crystal & space group & system & theory & result \\
\hline
disodium tellurite & P21/c & - & HSE06 hybrid DFT & net spin moment 0.00 Bohr magnetons per atom \\
Cr8O21 & P-1 & - & r2SCAN+U & shear modulus of elasticity 17 GPa; tensile modulus 43 GPa \\
Ba2ZnSb2 & Ibam & temperature: 600, bands: hse06, doping: 19 & Boltzmann transport at a constant relaxation time (r2SCAN's bands fitted to HSE06's, with spin-orbit coupling) & Seebeck coefficient at 600 K and an electron concentration of 10¹⁹ cm⁻³ in the constant relaxation time approximation -408 μV/K; transport effective mass at an electron density of 10¹⁹ cm⁻³ and 600 K 0.82 mₑ; Fermi surface complexity factor at an electron concentration of 10¹⁹ cm⁻³ and 600 K 1.8; peak thermoelectric power factor (PF) for electrons at 600 K with a constant relaxation time of 10 fs 21.5 μW/(cm K²); (S²σ)_max for electron doping along the highest-PF axis (CRTA, τ = 10 fs, T = 600 K) 28.0 μW/(cm K²); n-type power factor anisotropy at 600 K (best-axis peak over worst-axis value at the same doping) 1.9 \\
Y3LaO6 & Ia-3 & - & r2SCAN meta-GGA & a-axis lattice thermal conductivity at 300 K (r2SCAN, phonon BTE) 7.07 W/m-K; lattice contribution to the thermal conductivity along b at 300 K (Boltzmann transport, r2SCAN meta-GGA) 7.07 W/m-K; lattice thermal conductivity along [001] at 300 K obtained by solving the BTE with r2SCAN force constants 7.07 W/m-K; phonon mean free path at 50% cumulative lattice thermal conductivity at 300 K (BTE, r2SCAN) 86.8 nm; Tr(κ_L)/3 of the isotopically pure material at 300 K (BTE, r2SCAN functional) 7.10 W/m-K; four-phonon scattering fraction for heat-carrying modes at 300 K from the Boltzmann transport equation with r2SCAN 2.3 % \\